compound  symmetry  method  result
Al6Ba2Sr3  No. 187  r2SCAN  Vzz(Ba) -3.05 ×10²¹ V/m²; Ba-site field-gradient asymmetry parameter 0.00; Ba quadrupolar coupling constant CQ (absolute value) 17.4 MHz; highest Ba NQR frequency 8.70 MHz
C16H12O2S2  No. 14  r2SCAN+rVV10  Vzz(O) 17.4 ×10²¹ V/m²; O-site field-gradient asymmetry parameter 0.72; O quadrupolar coupling constant CQ (absolute value) 10.8 MHz; highest O NQR frequency 2.99 MHz; Vzz(S) 18.5 ×10²¹ V/m²; S-site field-gradient asymmetry parameter 0.97
As2K2MgYb  No. 115  r2SCAN+rVV10  Vzz(K) 0.42 ×10²¹ V/m²; K-site field-gradient asymmetry parameter 0.33; K quadrupolar coupling constant CQ (absolute value) 0.614 MHz; highest K NQR frequency 0.313 MHz; Vzz(Mg) 0.97 ×10²¹ V/m²; Mg-site field-gradient asymmetry parameter 0.00
Al4Ga3PtSr2  No. 115  r2SCAN  Vzz(Sr) -1.92 ×10²¹ V/m²; Sr-site field-gradient asymmetry parameter 0.03; Sr quadrupolar coupling constant CQ (absolute value) 14.2 MHz; highest Sr NQR frequency 2.37 MHz
Al3Mg3PtSn2  No. 189  r2SCAN  Vzz(Mg) -1.17 ×10²¹ V/m²; Mg-site field-gradient asymmetry parameter 0.08; Mg quadrupolar coupling constant CQ (absolute value) 5.62 MHz; highest Mg NQR frequency 1.68 MHz; Vzz(Al) -1.95 ×10²¹ V/m²; Al-site field-gradient asymmetry parameter 0.58
MAX-phase AlCCr2  -  r2SCAN  Vzz(Cr) 0.82 ×10²¹ V/m²; Cr-site field-gradient asymmetry parameter 0.89; Cr quadrupolar coupling constant CQ (absolute value) 2.98 MHz; highest Cr NQR frequency 1.67 MHz; Vzz(Al) -3.33 ×10²¹ V/m²; Al-site field-gradient asymmetry parameter 0.04
ScMn2GeC  Cmcm  r2SCAN  Vzz(C) -2.12 ×10²¹ V/m²; C-site field-gradient asymmetry parameter 0.04
Y3Se2S  P-3m1  r2SCAN  Vzz(Se) 1.12 ×10²¹ V/m²; Se-site field-gradient asymmetry parameter 0.00; Vzz(S) -0.61 ×10²¹ V/m²; S-site field-gradient asymmetry parameter 0.00; S quadrupolar coupling constant CQ (absolute value) 1.03 MHz; highest S NQR frequency 0.515 MHz